First-principles data

[DFT-LDA] Ga2Mg5Bi (I4/mmm), -0.8% biaxial strain in the (001) plane: average DOS within approximately ±0.2 eV of the Fermi level = 0.404 states/eV per atom
[BLYP] orthorhombic LaFeCuAl5 (Imm2): average DOS within approximately ±0.2 eV of the Fermi level = 0.500 states/eV per atom
[vdW-DF3-opt1] A15 Mo3Pt: average DOS within approximately ±0.2 eV of the Fermi level = 0.914 states/eV per atom
[r2SCAN+D3(BJ)] rhombohedral In2S2Te (R3m), -2.25% [0001] uniaxial strain: average DOS within approximately ±0.2 eV of the Fermi level = 0.222 states/eV per atom, energy relative to the unstrained structure = 1.326 meV atom⁻¹, uniaxial stress σ (positive in tension) = -0.816 GPa
[GGA-PBEsol] tetragonal ordered MnCo2Si0.5Ge0.5 (P4/mmm): average DOS within approximately ±0.2 eV of the Fermi level = 0.306 states/eV per atom, spin polarization near the Fermi level = 97.70 %, highest spin magnetic moment among all atomic sites = 3.045 Bohr magnetons
[HSE06 hybrid DFT] cubic Fe7Ru (Fm-3m): average DOS within approximately ±0.2 eV of the Fermi level = 0.544 states/eV per atom, spin polarization near the Fermi level = -70.95 %, highest spin magnetic moment among all atomic sites = 3.285 Bohr magnetons
[HSE12s] trigonal Hf2SnS5Te (P3m1) (remark: doubtful: the average over energy may be far from the value at the Fermi level itself, and can even change the other way): average DOS within approximately ±0.2 eV of the Fermi level = 0.092 states/eV per atom
[GGA-PBEsol] monoclinic La4CoAg2 (C2/m), external pressure of 8 GPa (remark: doubtful: the average over energy may be far from the value at the Fermi level itself, and can even change the other way): average DOS within approximately ±0.2 eV of the Fermi level = 0.923 states/eV per atom